Calculated properties

TaMo2 in Fmmm by r2SCAN (remark: doubtful: it includes the strain energy of another functional's geometry) → formation energy -0.09 eV per atom